DFT results

## Rb2MgNiBr6 in P-3m1
r²SCAN+rVV10 results
net magnetization: 0.00 Bohr magnetons per atom

## AsClF6 in P1, No. 1
r²SCAN+D4 results
average volume per atom: 16.4 Å³/atom

## Ruddlesden-Popper Sr2HfO4 in I4/mmm
r2SCAN results
formation energy per atom: -3.43 eV/atom

## full-Heusler Ba2AuSb
r2SCAN results
Bader charge on Au: -1.00 e

## niobium manganese silicide (NbMn2Si2) in I4/mmm, No. 139
r2SCAN results
remark: the magnetic order is undecided
net magnetization: 0.95 Bohr magnetons per atom

## barium magnesium hydride (Ba2MgH6) in P-3m1, No. 164, start: HSE06
GW (G₀W₀@HSE06) results
theoretical Eg: 5.12 eV

## Zn8(ClO4)(NO3)15 in R3, No. 146
r²SCAN+rVV10 results
net magnetization: 0.00 Bohr magnetons per atom

## pyroxene NaGe2VO6
r²SCAN+U results
maximum spin polarization of the current over all directions: 0.0 %
maximal altermagnetic spin-splitting energy: 0.00 eV
avg. altermagnetic splitting ΔE_avg: 0.000 eV

## gadolinium platinum silicide (GdPt2Si) in Pnma, No. 62
PBE results
highest magnetic moment on any atom: 6.96 Bohr magnetons
magnetization: 1.15 T
magnitude of the spin polarisation P at the Fermi energy: 4 %
energy by which FM order is favored over the best competing order: 0.0 meV per magnetic atom

## barium manganese iron oxide (BaMnFe3O7) in Cc, No. 9
HSE06 results
theoretical Eg: 2.88 eV

## Sr2V3O8(OH) in P2_1/m, No. 11
r²SCAN+U results
formation energy per atom: -2.72 eV/atom

## RbCrI3 in Pnma
r2SCAN results
formation energy per atom: -1.03 eV/atom

## HoWC2 in Pnma
PBE results
remark: 4f levels left out
theoretical Eg: 0.00 eV

## Na2CdCl4 in Cmmm
r²SCAN+rVV10 results
average volume per atom: 24.2 Å³/atom

## magnesium nickel boride (MgNi4B) in P6/mmm, No. 191
r2SCAN results
mass per unit volume: 6.58 g/cm3
atomization energy per atom: 4.59 eV/atom
density of states at the Fermi energy: 0.60 per eV per atom

## manganese ruthenium fluoride (MnRuF6) in R-3, No. 148
r²SCAN+U results
average volume per atom: 13.2 Å³/atom

## Y-Ru-Ir-Ga compound YRuIrGa2 in P4/nmm, No. 129, nonmagnetic calculation
PBE results
theoretical Eg: 0.00 eV

## NiBeB in F-43m
PBE results
B0: 188 GPa

## In2IBr in Amm2, No. 38
HSEsol results
theoretical Eg: 1.26 eV

## cadmium manganese sulfide (CdMn3S4) in I-42m, No. 121
r2SCAN results
net magnetization after relaxing the spin orientations: 0.02 T
net magnetisation per magnetic atom with non-collinear spins allowed: 0.12 Bohr magnetons

## nickel zirconium sulfide (Ni2ZrS4) in I4_1/a, No. 88
r2SCAN results
B0: 121 GPa

## V3CAs in Cmcm, No. 63
r²SCAN+rVV10 results
formation energy per atom: -0.62 eV/atom

## Sc(OH)2Br in P-3m1, No. 164
r²SCAN+rVV10 results
average volume per atom: 14.5 Å³/atom

## Zr2CS in R-3m
r2SCAN results
formation energy per atom: -1.51 eV/atom

## MgCd(BF4)F3 in R-3, No. 148
r²SCAN+rVV10 results
rigidity modulus: 23 GPa
Young's modulus: 55 GPa

## vacancy-ordered double perovskite Cs2PdBr6 in Fm-3m
HSE06 results
theoretical smallest valence-to-conduction band separation at the same k-point: 1.66 eV

## copper cadmium manganese oxide (Cu3CdMn4O12) in Im-3, No. 204
r2SCAN results
formation energy per atom: -1.56 eV/atom

## Ti-Sn-Bi compound Ti6SnBi in Pm-3, No. 200, nonmagnetic calculation
PBE results
average volume per atom: 18.4 Å³/atom

## Si3PH6 in I2_13, No. 199
r2SCAN results
theoretical smallest valence-to-conduction band separation at the same k-point: 4.47 eV

## scandium indium fluoride (ScInF6) in R-3, No. 148
r²SCAN0 results
theoretical smallest valence-to-conduction band separation at the same k-point: 9.81 eV
mass per unit volume: 3.55 g/cm3
ΔE vs. competing phases: 1 meV/atom

## cesium cadmium arsenide (Cs4CdAs2) in R-3m, No. 166
r2SCAN results
theoretical Eg: 0.87 eV

## caesium hexachloromolybdate(IV) in I4/mmm, No. 139
r²SCAN+U+rVV10 results
formation energy per atom: -1.76 eV/atom
experiment: Cs2MoCl6 (Fm-3m): formation enthalpy = -1512 kJ/mol (single crystal, 298 K)